interfacial W in the Cu(111)/N-TaN(0001) coincidence interface (N-terminated TaN, WC structure type), areal solute density 1/0.66 nm⁻², commensurate 4:3 surface cells, θ = 30°, ε(TaN) = -0.6%, -0.6% by RPBE (remark: the same calculation in r2SCAN missed its lab check; an idealized interface, with no sites tried inside the TaN; the two sides sheared, so it depends on the coverage; the fracture surfaces are metastable) => effect of solute on work of separation, per solute atom, Rice-Wang (positive = cohesion-enhancing, negative = embrittling), Cu-side fracture surface carrying the solute 2.45 eV
Sc-doped Σ19 (116)[11̄0] symmetric tilt grain boundary in bcc Mo, 0.61 nm² per solute atom by r²SCAN (remark: only its sign was checked against measurements) => effect of solute on work of separation, per solute atom, Rice-Wang (positive = cohesion-enhancing, negative = embrittling), ground-state solute site on either fracture surface -0.49 eV, W_sep(segregated) − W_sep(clean), solute at the lowest-energy site on either fracture surface -0.13 J m-2
interfacial Hf in Mo(110)/bcc Ta(110) matched in a coincidence cell, 1 solute per 0.63 nm², 9:8 surface unit cell match, twist angle 19.5°, Ta strain 1.1% and 1.1% by GGA-PBEsol (remark: the same calculation in r2SCAN missed its lab check; an idealized interface, with no sites tried inside the Ta; an atom of the conductor has entered the other material) => effect of solute on work of separation, per solute atom, Rice-Wang (positive = cohesion-enhancing, negative = embrittling), Mo-side fracture surface carrying the solute -0.84 eV
Co substituting for Al at the Σ9 (221)[1-10] symmetric tilt grain boundary in CsCl-type NiAl, one solute atom per 0.74 nm² by RPBE (remark: not checked against measurements; the cut leaves faces that lie above the crystal's plain ones) => effect of solute on work of separation, per solute atom, Rice-Wang (positive = cohesion-enhancing, negative = embrittling), ground-state solute site on either fracture surface -0.02 eV
W substituting for Sc at the Σ11 (113)[1-10] symmetric tilt grain boundary in L12 Al3Sc, one solute atom per 1.11 nm² by GGA-PBEsol (remark: not checked against measurements) => effect of solute on work of separation, per solute atom, Rice-Wang (positive = cohesion-enhancing, negative = embrittling), ground-state solute site on either fracture surface 0.20 eV
Si_Rh at the Σ3 (111)[11̄0] STGB in CsCl-type RhAl, 0.61 nm² per solute atom by GGA-PBEsol (remark: not checked against measurements; the fracture surfaces are metastable) => effect of solute on work of separation, per solute atom, Rice-Wang (positive = cohesion-enhancing, negative = embrittling), ground-state solute site on either fracture surface -1.35 eV
Cu segregated to the coincidence interface between Rh(111) and N-terminated wurtzite AlN(0001̄), areal solute density 1/0.75 nm⁻², commensurate 4:3 surface cells, θ = 30°, ε(AlN) = -0.1%, -0.1% by GGA-PBEsol (remark: the same calculation in r2SCAN missed its lab check; an idealized interface, with no sites tried inside the AlN; includes a transfer of charge that parted faces wouldn't have) => effect of solute on work of separation, per solute atom, Rice-Wang (positive = cohesion-enhancing, negative = embrittling), AlN-side fracture surface carrying the solute -0.34 eV
P substituting for Si at the coincidence interface of tetragonal MoSi₂(110) with O-terminated α-quartz SiO₂(0001), areal solute density 1/1.59 nm⁻², commensurate 9:7 surface cells, θ = 19°, ε(SiO₂) = 4.4%, 4% by GGA-PBEsol (remark: the same calculation in r2SCAN missed its lab check; an idealized interface, with no sites tried inside the SiO2; the partner has distorted; the conductor would break within itself first; the fracture surfaces are metastable; the bare oxygen-rich face may have a lower form) => effect of solute on work of separation, per solute atom, Rice-Wang (positive = cohesion-enhancing, negative = embrittling), MoSi₂-side fracture surface carrying the solute -1.12 eV